{"compound": "gas-phase electron–ClO2 collision process yielding the ClO⁺ fragment ion, a neutral O atom and 2 free electrons", "method": "r2SCAN-D4//ωB97X-D3(BJ)", "remark": "not checked against measurements", "thermochemical reaction threshold ΔE(0 K) [eV]": 13.50}
{"compound": "OH⁻ formation from MoO(OH)2 by gas-phase DEA with loss of neutral MoO(OH)", "method": "CCSD(T)//ωB97X-D3(BJ)", "remark": "not checked against measurements; some of this molecule's thresholds have a large triples correction; a ground state's spin is unsure", "thermochemical reaction threshold ΔE(0 K) [eV]": 2.58}
{"compound": "gas-phase ion-pair formation e⁻ + WOCl4(SMe2) → WCl4(SMe2)⁺ + O⁻ + e⁻", "method": "r2SCAN-D4//ωB97X-D3(BJ)", "remark": "not checked against measurements", "thermochemical reaction threshold ΔE(0 K) [eV]": 11.77}
{"compound": "ion-pair production in the gas phase (e + GeF(NH2)2 → Ge(NH2)2⁺ + F⁻ + e)", "method": "ωB97M-V//ωB97X-D3(BJ)", "remark": "not checked against measurements", "thermochemical reaction threshold ΔE(0 K) [eV]": 8.56}
{"compound": "the gas-phase dissociative ionization e⁻ + CrO2HEt → CrO2Et + H⁺ + 2 e⁻", "method": "r2SCAN-D4//ωB97X-D3(BJ)", "remark": "not checked against measurements; the double hybrid and the other functionals disagree", "thermochemical reaction threshold ΔE(0 K) [eV]": 15.94}
{"compound": "gas-phase electron–ReO2Cl2 collision process yielding the ReOCl2⁺ fragment ion, a neutral O atom and 2 free electrons", "method": "ωB97M-V//ωB97X-D3(BJ)", "remark": "not checked against measurements; a ground state's spin is unsure", "thermochemical reaction threshold ΔE(0 K) [eV]": 14.61}
{"compound": "dissociative electron capture by gaseous CClBrI2 to give CClI2⁻ and atomic bromine", "method": "r2SCAN-D4//ωB97X-D3(BJ)", "remark": "not checked against measurements", "thermochemical reaction threshold ΔE(0 K) [eV]": -0.26}
{"compound": "gas-phase dissociative electron attachment e⁻ + CF3CH=CHCF3 → CF3CHCH⁻ + CF3", "system": "parent molecule: (E)-1,1,1,4,4,4-hexafluoro-2-butene", "method": "PBE0-D3(BJ)//ωB97X-D3(BJ)", "remark": "not checked against measurements", "thermochemical reaction threshold ΔE(0 K) [eV]": 3.03}
{"compound": "gas-phase ion-pair formation e⁻ + TeEtCl → TeCl⁻ + C2H5⁺ + e⁻", "method": "B2GP-PLYP-D3(BJ)//ωB97X-D3(BJ)", "remark": "not checked against measurements", "thermochemical reaction threshold ΔE(0 K) [eV]": 7.97}
{"compound": "the gas-phase dissociative ionization e⁻ + LaCl2(SH) → LaCl2⁺ + SH + 2 e⁻", "method": "PBE0-D3(BJ)//ωB97X-D3(BJ)", "remark": "not checked against measurements", "thermochemical reaction threshold ΔE(0 K) [eV]": 9.87}
{"compound": "the gas-phase dissociative ionization e⁻ + SiHMeCl2 → SiHMeCl⁺ + Cl + 2 e⁻", "method": "CCSD(T)//ωB97X-D3(BJ)", "remark": "not checked against measurements", "thermochemical reaction threshold ΔE(0 K) [eV]": 12.07}
{"compound": "gas-phase dissociative ionization e⁻ + RhCp(C2Me2)(CO) → RhCp(CO)⁺ + MeC≡CMe + 2 e⁻", "system": "C2Me2: 2-butyne", "method": "PBE0-D3(BJ)//ωB97X-D3(BJ)", "remark": "not checked against measurements", "thermochemical reaction threshold ΔE(0 K) [eV]": 8.71}
{"compound": "gas-phase ion-pair formation e⁻ + SiCl2(NHtBu) → SiCl(NHtBu)⁺ + Cl⁻ + e⁻", "method": "r2SCAN-D4//ωB97X-D3(BJ)", "remark": "not checked against measurements", "thermochemical reaction threshold ΔE(0 K) [eV]": 7.54}
{"compound": "the gas-phase dissociative ionization e⁻ + BHEt2 → BEt2 + H⁺ + 2 e⁻", "method": "CCSD(T)//ωB97X-D3(BJ)", "remark": "not checked against measurements", "thermochemical reaction threshold ΔE(0 K) [eV]": 18.01}
{"compound": "dissociative electron attachment to gas-phase AlCl2(OH2) giving AlCl(OH2)⁻ (a weakly bound complex of fragments) + Cl", "method": "ωB97M-V//ωB97X-D3(BJ)", "remark": "not checked against measurements", "thermochemical reaction threshold ΔE(0 K) [eV]": 3.26}
{"compound": "the gas-phase dissociative electron attachment e⁻ + RhCl2(NH2) → RhCl(NH2)⁻ + Cl", "method": "ωB97M-V//ωB97X-D3(BJ)", "remark": "not checked against measurements; a ground state's spin is unsure", "thermochemical reaction threshold ΔE(0 K) [eV]": 0.24}
{"compound": "gas-phase dissociative ionization e⁻ + BCl(OiPr) → B(OiPr) + Cl⁺ + 2 e⁻", "method": "ωB97M-V//ωB97X-D3(BJ)", "remark": "not checked against measurements", "thermochemical reaction threshold ΔE(0 K) [eV]": 16.02}
{"compound": "the gas-phase dissociative ionization e⁻ + ZrCpF3 → ZrCpF2⁺ + F + 2 e⁻", "method": "r2SCAN-D4//ωB97X-D3(BJ)", "remark": "not checked against measurements", "thermochemical reaction threshold ΔE(0 K) [eV]": 13.24}
{"compound": "the gas-phase dissociative electron attachment e⁻ + IrF2(NH2) → IrF(NH2)⁻ + F", "method": "B2GP-PLYP-D3(BJ)//ωB97X-D3(BJ)", "remark": "not checked against measurements", "thermochemical reaction threshold ΔE(0 K) [eV]": 1.90}
{"compound": "the gas-phase dissociative ionization e⁻ + ScCp → Sc + Cp⁺ + 2 e⁻", "method": "PBE0-D3(BJ)//ωB97X-D3(BJ)", "remark": "not checked against measurements", "thermochemical reaction threshold ΔE(0 K) [eV]": 12.02}
{"compound": "the gas-phase dissociative ionization e⁻ + NH → N⁺ + H + 2 e⁻", "method": "B2GP-PLYP-D3(BJ)//ωB97X-D3(BJ)", "remark": "not checked against measurements", "thermochemical reaction threshold ΔE(0 K) [eV]": 17.85}
{"compound": "gas-phase dissociative ionization e⁻ + GeMe3(NHMe) → GeMe3 + NHMe⁺ (rearranged) + 2 e⁻", "method": "B2GP-PLYP-D3(BJ)//ωB97X-D3(BJ)", "remark": "not checked against measurements", "thermochemical reaction threshold ΔE(0 K) [eV]": 9.46}
{"compound": "the gas-phase dissociative ionization e⁻ + tBuOH → OtBu + H⁺ + 2 e⁻", "system": "parent molecule: tert-butanol", "method": "ωB97M-V//ωB97X-D3(BJ)", "thermochemical reaction threshold ΔE(0 K) [eV]": 17.90}
{"compound": "dissociative electron capture by gaseous CHF2CN to give CHFCN⁻ and atomic fluorine", "system": "parent molecule: difluoroacetonitrile", "method": "B2GP-PLYP-D3(BJ)//ωB97X-D3(BJ)", "remark": "not checked against measurements", "thermochemical reaction threshold ΔE(0 K) [eV]": 2.95}
{"compound": "process e⁻ + SnCl3(O2CH) → SnCl3⁻ + O2CH (DEA, gas phase)", "method": "ωB97M-V//ωB97X-D3(BJ)", "remark": "not checked against measurements", "thermochemical reaction threshold ΔE(0 K) [eV]": -0.43}
{"compound": "the gas-phase dissociative ionization e⁻ + Se(OH)(OiPr) → Se(OiPr) + OH⁺ + 2 e⁻", "method": "PBE0-D3(BJ)//ωB97X-D3(BJ)", "remark": "not checked against measurements", "thermochemical reaction threshold ΔE(0 K) [eV]": 15.73}
{"compound": "the gas-phase dissociative ionization e⁻ + HCNH → HCN + H⁺ + 2 e⁻", "system": "parent molecule: iminomethyl radical", "method": "ωB97M-V//ωB97X-D3(BJ)", "remark": "not checked against measurements", "thermochemical reaction threshold ΔE(0 K) [eV]": 14.24}
{"compound": "process AsBr3(g) + e⁻ → AsBr2(g) + Br⁺(g) + 2e⁻", "method": "PBE0-D3(BJ)//ωB97X-D3(BJ)", "remark": "not checked against measurements", "thermochemical reaction threshold ΔE(0 K) [eV]": 14.32}
{"compound": "the gas-phase dissociative electron attachment e⁻ + VH2 → VH + H⁻", "method": "r2SCAN-D4//ωB97X-D3(BJ)", "remark": "not checked against measurements", "thermochemical reaction threshold ΔE(0 K) [eV]": 1.72}
{"compound": "gas-phase ion-pair formation e⁻ + SiMe3(iBu) → SiMe3⁻ + iBu⁺ (rearranged) + e⁻", "method": "PBE0-D3(BJ)//ωB97X-D3(BJ)", "remark": "not checked against measurements", "thermochemical reaction threshold ΔE(0 K) [eV]": 9.33}
{"compound": "gas-phase ion-pair formation e⁻ + SiF(OMe) → SiF⁺ + OCH3⁻ + e⁻", "method": "B2GP-PLYP-D3(BJ)//ωB97X-D3(BJ)", "remark": "not checked against measurements", "thermochemical reaction threshold ΔE(0 K) [eV]": 10.80}
{"compound": "process e⁻ + C4H2 → CHCC⁻ + CH (DEA, gas phase)", "system": "parent molecule: butadiyne", "method": "B2GP-PLYP-D3(BJ)//ωB97X-D3(BJ)", "remark": "not checked against measurements; a ground state's spin is unsure", "thermochemical reaction threshold ΔE(0 K) [eV]": 7.05}